Computed values

Task: estimate the r2SCAN+rVV10 result for thallium carbodiimide (Tl2CN2) (#2).
Answer: avg. Bader vol. (Tl) 29.2 Å^3, avg. Bader vol. (C) 6.9 Å^3 and avg. Bader vol. (N) 16.3 Å^3

Task: estimate the r²SCAN result for CdGaAlS4 (#82).
Answer: energy above the hull (EAH) 2 meV per atom, E_coh 3.76 eV atom⁻¹ and mass density 3.51 g/cc

Q: What does r²SCAN give for Ta2BC (Cmcm)?
A: The wavelength of the dip in R(λ) is 720 nm and the reflectivity at the dip wavelength is 43 %.

Q: What does r²SCAN give for BaAu2Al (#194)?
A: The DOS(EF) (with SOC) is 0.40 per eV per atom.